Computed values

Compound & Space group & Theory & E_mix (ref. Zr2Ni2GaSb and Hf2Ni2GaSb, both I-42d) [meV atom⁻¹] \\
\hline
orthorhombic HfZrNi2GaSb & Fdd2 & HSE06 & 0.408 \\